Computed values

According to r2SCAN+rVV10, a surface N atom (bonded to 2 H and Si, and to C of the adsorbate; donating 2 H bonds to N; 0.7 Å below the adsorbate-free surface's top heavy atom) beside intact adsorbed butanal on non-crystalline Si$_{2}$N$_{2}$O with 1.7 NH$_{2}$, 3.4 OH and 3.4 NH terminations per nm² (coverage 0.85 × 10¹⁴ cm⁻²) (remark: one small patch, and a learned potential made the glass; the surface is metastable, as it has a lower form) has a N-H bond distance of 1.02 Å, a N-Si bond distance of 2.09 Å, a nitrogen–carbon bond distance to the adsorbate of 1.47 Å and a shortest donated H-bond distance d(H···N) of 2.11 Å.
At the PBEsol ΔSCF on r2SCAN+rVV10 geometries level, a surface Si atom (bonded to Si and Ge, and to 2 O of the adsorbate; 0.8 Å below the adsorbate-free surface's top heavy atom) beside reacted O2 (split into O (on Si) and O (on Ge and Si)) on adsorbate-free (100) surface of Si$_{0.5}$Ge$_{0.5}$ with p(2×2)-ordered tilted dimers (coverage 0.82 × 10¹⁴ cm⁻²) (remark: one random arrangement of the alloy; other products may be lower) shows a Si 2p3/2 core-level binding energy (CLBE, from the surface's pre-adsorption vacuum level, aligned to one measured peak) of 105.54 eV and a Si 2p3/2 binding energy shift relative to the substrate peak of 1.24 eV.
According to r2SCAN-D4/SMD//B3LYP-D4 with 12 explicit outer waters, the complex formation step NH$_{3}$ + [Rh(NH$_{3}$)$_{3}$(H$_{2}$O)$_{3}$]³⁺ ⇌ [Rh(NH$_{3}$)$_{4}$(H$_{2}$O)$_{2}$]³⁺ + H$_{2}$O in aqueous medium (remark: the same calculation in ωB97M-V/SMD missed its lab check; the method's mean absolute error on like measurements is 2.9 log units) has a log stability constant (log₁₀ K) at 25 °C of 9.3.
At the LAK on r2SCAN geometries level, an O atom (bonded to 2 In and 1 Zn at 2.01 to 2.06 Å) in In-Ga-Zn oxide (amorphous, 4:1:1 metal atomic ratio) (quenched, defect-free, sample ID 6) (remark: such values missed their lab check; a learned potential made the glass; the sign means little, as η is near 1) shows a C_Q(¹⁷O) of -5.27 MHz.
According to PBEsol, GaN in the flat-layer P6_3/mmc-type hexagonal structure (planarity imposed), with Mg on 16.7% and Ge on 16.7% of cation sites (relaxed lattice parameters and positions (zero stress), one Ga$_{32}$Mg$_{8}$Ge$_{8}$N$_{48}$ SQS, no configurational averaging) (remark: not checked against measurements) has an energy above the wurtzite phase of 383.3 meV per formula unit.
At the r2SCAN on HSE06 geometries level, a Be–H defect pair ($\mathrm{Be_{Si}}$–$\mathrm{H_{i}}$) in 4H-CSi (4H polytype, charge 0, spin 1/2, on the quasi-cubic site of Si, about C1 symmetry, nucleus: Si with 4 C at 1.86 to 1.90 Å, 1.86 Å from the atom with the most spin) shows a net unpaired spin inside the atomic Voronoi polyhedron of 0.000 electrons.
According to LAK on r2SCAN geometries, orthorhombic Pmc2₁ MgZnO$_{2}$ with Sb at 1.3×10²¹ cm⁻³ on 6.25% of Zn sites (ordered alloy, charge-neutral dopants repeated periodically, cell at the pristine-host r2SCAN lattice, dopant site symmetry m (Cs), spin-orbit omitted) (remark: not checked against measurements; another form is close in energy, and other methods may prefer it) has a calculated in-gap impurity band centroid above the valence band edge of 0.92 eV, a calculated lower edge of the in-gap impurity band relative to the VBM of 0.82 eV, a calculated high-energy edge of the impurity band in the forbidden gap, measured from the top of the valence band of 0.97 eV, a fractional occupation of the impurity band in the band gap of 100 %, a weight of the in-gap impurity states on the Sb site of 20 % and a degree of localisation of the in-gap impurity band on the atoms neighbouring Sb of 51 %.
At the PBEsol on HSE06 geometries level, a La dopant on a Hf site ($\mathrm{La_{Hf}}$) in hafnon (HfO$_{4}$Si) (charge +1, spin 1, about C1 symmetry, nucleus: Si with 4 O at 1.60 to 1.65 Å, 1.65 Å from the atom with the most spin, mean of 2 alike) (remark: the defect's images may have set the spin's place; the isotropic part lacks core polarization) shows an A$_{iso}$(²⁹Si) of 9.54 MHz and a ²⁹Si dipolar hyperfine coupling T (A∥ = a$_{iso}$ + 2T) of -0.34 MHz.